Computed values

La5Ga4Al [P4/mmm], (101) surface, 14.6 Å film | r2SCAN+SOC | density of states within about 0.2 eV of the Fermi level: 0.620 states/eV per atom
(112̄0)-oriented SrPuO₄ surface [R3̄m, no. 166], 5.8 Å thick film | PBEsol+SOC (remark: doubtful: differences from other cells or methods may come from unequal k-meshes, smearings or other settings) | density of states within about 0.2 eV of the Fermi level: 0.605 states/eV per atom | largest spin moment on one atom: 2.838 μB | largest orbital moment on one atom, in size: 1.785 μB